With r2SCAN, we obtain for B on C's site next to Sc on Si's site in 4H-SiC (space group P63mc) (4H polytype, charge 0, on the C site with 4 Si at 1.88 to 1.90 Å and the Si site with 4 C at 1.88 to 1.89 Å) (remark: such values missed their lab check; the frozen core may make Si's shifts 10 to 20% too large) an initial-state Si 2p core-level binding-energy shift relative to the perfect crystal, averaged over 3 atoms 2.3 Å from the defect center of -0.16 eV, an initial-state Si 2p core-level binding-energy shift relative to the perfect crystal, averaged over 2 atoms 3.4 Å from the defect center of -0.08 eV, a Si 2p initial-state CLS (binding-energy scale, perfect-crystal reference) of one atom at a distance of 4.1 Å from the defect centre of 0.15 eV and a Si 2p initial-state CLS (binding-energy scale, perfect-crystal reference) of one atom at a distance of 4.7 Å from the defect centre of 0.20 eV.